La6PtSe3S2 (P-1), neutral C interstitial, 36-atom cell
functional: DFT (PBEsol)
DOS within ~0.4 eV of E_F: 0.558 states/eV per atom

Y3RhO7 (C2221)
functional: DFT (r2SCAN)
DOS within ~0.4 eV of E_F: 0.217 states/eV per atom
near-E_F spin polarization: -81.56 %
maximum site-projected spin moment: 1.150 Bohr magnetons